Calculated properties

Formula & Case & Theory & Remark & Result \\
\hline
substitutional Al on an In site near the amorphous HfO$_{2}$/amorphous In$_{3}$GaZn$_{2}$O$_{8}$ interface & 1.5 Å into the amorphous In3GaZn2O8 from interface 1 & TASK & one site in one model; one charge is only metastable; the glass itself may hold the carrier; includes a wider rearrangement of the stack; the same calculation in HSE06 missed its lab check & E$_{t}$ − E$_{v}$ (+2/+1), a-In$_{3}$GaZn$_{2}$O$_{8}$ -0.18 eV; E$_{t}$ − E$_{v}$ (+2/0), a-In$_{3}$GaZn$_{2}$O$_{8}$ -0.27 eV \\
interstitial H near the a-Al$_{2}$O$_{3}$/a-In$_{3}$GaZn$_{2}$O$_{8}$ interface & 0.2 Å into the amorphous Al2O3 from interface 2, bonded to 1 O at charge +1, bonded to 1 Ga at charge -1 & HSE & one site in one model; a metastable level; the H stays a proton, with its electrons on the stack's own atoms; this method missed its lab check & E$_{t}$ − E$_{v}$ (0/-1), a-In$_{3}$GaZn$_{2}$O$_{8}$ 2.26 eV; E$_{CBM}$(a-In$_{3}$GaZn$_{2}$O$_{8}$) − ε(0/-1) 0.00 eV; E$_{t}$ − E$_{v}$ (0/-1), a-Al$_{2}$O$_{3}$ 2.76 eV; E$_{CBM}$(a-Al$_{2}$O$_{3}$) − ε(0/-1) 2.67 eV \\